Calculated properties

crystal & system & theory & remark & log10(R_Mo(110)/R_Si$_{3}$N$_{4}$) for uptake at 250 °C & log10(R_Mo(110)/R_Si$_{3}$N$_{4}$) for uptake at 400 °C \\
\hline
bare Mo(110) versus amorphous Si3N4 with 4.3 NH2 and 4.3 NH per nm² & initial uptake of MoCl5 after the inhibitor benzaldehyde (100 Pa; a full layer wherever it stays), precursor at 10 Pa & transition-state theory on rev-vdW-DF2//r²SCAN+rVV10 (no better than guessing on published processes) & this method missed its lab check on sticking probabilities; first steps on ideal surfaces, not a film's selectivity; one patch of a glass that a learned potential made; the slab has a lower form; this approach missed its lab check on selectivity; uptake on Mo(110) may be too high; uptake on Si3N4 may be too high & 0.0 & 0.5 \\